Computed values

Within r2SCAN meta-GGA, Co2 Pd14 S7 in Fmm2 is found to have a modulus of elasticity in shear of 38 GPa and a Young's modulus of elasticity of 105 GPa.
Within r2SCAN meta-GGA, P4 Si2 V1 in R3m is found to have a modulus of elasticity in shear of 28 GPa and a Young's modulus of elasticity of 68 GPa.
Within r2SCAN+U, SrNi2O4 in P21/m is found to have a modulus of elasticity in shear of 64 GPa and a Young's modulus of elasticity of 165 GPa.
Within r2SCAN meta-GGA, N1 Ti9 in R-3m is found to have a modulus of elasticity in shear of 59 GPa and a Young's modulus of elasticity of 155 GPa.
B2 Mn5 Si1 in I4/mcm was studied in r2SCAN meta-GGA, where its modulus of elasticity in shear equals 135 GPa and its Young's modulus of elasticity equals 318 GPa.
F4 Pb1 in I4/mmm was studied in r2SCAN meta-GGA, where its modulus of elasticity in shear equals 28 GPa and its Young's modulus of elasticity equals 70 GPa.
Within r2SCAN+D4, S in P3221 is found to have a modulus of elasticity in shear of 10 GPa and a Young's modulus of elasticity of 25 GPa. In experiments on S (Fddd), the Young's modulus is 19.4 GPa. In experiments on S (amorphous, glassy), the shear modulus is 2.1 GPa (273 K).
O4 Sn2 Zr1 in P4/nmm was studied in r2SCAN+rVV10, where its modulus of elasticity in shear equals 48 GPa and its Young's modulus of elasticity equals 118 GPa.
Within r2SCAN meta-GGA, B22 Ir2 Os3 V9 in P-6m2 is found to have a modulus of elasticity in shear of 211 GPa and a Young's modulus of elasticity of 513 GPa.
Within r2SCAN+U, Fe2Si2O7 in C2/m is found to have a modulus of elasticity in shear of 76 GPa and a Young's modulus of elasticity of 201 GPa.
Ni2 Pd3 in P4/nmm was studied in DFT (PBEsol), where its modulus of elasticity in shear equals 75 GPa and its Young's modulus of elasticity equals 202 GPa.
Within r2SCAN meta-GGA, Nb2 Si1 Sn2 Zr3 in I4/m is found to have a modulus of elasticity in shear of 67 GPa and a Young's modulus of elasticity of 172 GPa.
Within r2SCAN meta-GGA, As10 Ba5 Co2 Fe8 in I4/m is found to have a modulus of elasticity in shear of 34 GPa and a Young's modulus of elasticity of 85 GPa.
Within r2SCAN meta-GGA, Mn4 Si5 V2 in Ibam is found to have a modulus of elasticity in shear of 110 GPa and a Young's modulus of elasticity of 268 GPa.
Within r2SCAN meta-GGA, MoCrB4 in R3m is found to have a modulus of elasticity in shear of 243 GPa and a Young's modulus of elasticity of 575 GPa.
Within r2SCAN+U, PbCu2O3 in C2/c is found to have a modulus of elasticity in shear of 30 GPa and a Young's modulus of elasticity of 80 GPa.